First-principles data

With r²SCAN-L, we obtain for Ta8Ni3Pt (I4/m) (remark: doubtful: it includes the strain energy of another functional's geometry) a formation energy of -0.27 eV per atom. Calculations on In3Cu3Pd4Ni2 (P3m1) with vdW-DF-C09 (remark: doubtful: it includes the strain energy of another functional's geometry) yield a formation energy of -0.16 eV per atom. With RPA@r²SCAN, we obtain for In2S2Se (R-3m) (remark: doubtful: it includes the strain energy of another functional's geometry) a formation energy of -0.72 eV per atom. Calculations on CdPb4Se2Te3 (R3m) with HSE (remark: doubtful: it includes the strain energy of another functional's geometry) yield a formation energy of -0.39 eV per atom. With LDA, we obtain for Ni3GeSi2 (Pmm2) (remark: doubtful: it includes the strain energy of another functional's geometry) a formation energy of -0.43 eV per atom. With MACE-MPA-0 (machine-learned potential), we obtain for BaMgZnGa2 (C2) a formation energy of -0.33 eV per atom. Calculations on K2Hg2STeSe (Cm) with r²SCAN (remark: doubtful: it includes the strain energy of another functional's geometry) yield a formation energy of -0.75 eV per atom. Calculations on C4H7BrINTe2 (Cc) with GGA-PBEsol yield a formation energy of -0.07 eV per atom. With r²SCAN-L, we obtain for TaPt2Ni (I-4m2) a formation energy of -0.57 eV per atom. Calculations on AgCl4 (C2/m) with PET-MAD-S 1.6 (machine-learned potential) (remark: doubtful: it includes the strain energy of another functional's geometry) yield a formation energy of -0.28 eV per atom. Calculations on Ag2IrBr6 (Fm-3m) with HSE (remark: doubtful: it includes the strain energy of another functional's geometry) yield a formation energy of -0.21 eV per atom. With LDA, we obtain for Co2PtNi (P4/mmm) (remark: doubtful: it includes the strain energy of another functional's geometry) a formation energy of -0.03 eV per atom. Calculations on Ni7Co3 (C2/m) with PET-OMat-S (machine-learned potential) yield a formation energy of 0.00 eV per atom. With mBEEF, we obtain for ScYNa2Te4 (P2/m) a formation energy of -1.43 eV per atom. Calculations on Hf4CO (Pmm2) with GGA-PBEsol yield a formation energy of -1.24 eV per atom. Calculations on Fe4ReV5 (P4/mmm) with GGA-PBEsol yield a formation energy of -0.18 eV per atom. Calculations on FeBe4Si (F-43m) with LAK yield a formation energy of -0.05 eV per atom. With r²SCAN, we obtain for ZrV2C2 (Immm) a formation energy of -0.79 eV per atom. With r²SCAN, we obtain for Mg2Cd2Se3Te (P3m1) a formation energy of -1.03 eV per atom. Calculations on Al2Te2ClBr (Cm) with r²SCAN+D3(BJ) yield a formation energy of -1.02 eV per atom. With BEEF-vdW, we obtain for Co4Ir2MoNb (Cmmm) (remark: doubtful: it includes the strain energy of another functional's geometry) a formation energy of -0.17 eV per atom. Calculations on TaCo2In (P4/mmm) with HSE (remark: doubtful: it includes the strain energy of another functional's geometry) yield a formation energy of -0.18 eV per atom. With r²SCAN, we obtain for CdNa2GeS4 (I-42m) a formation energy of -0.91 eV per atom. With r²SCAN, we obtain for AgPd2RhMg4 (R-3m) a formation energy of -0.54 eV per atom.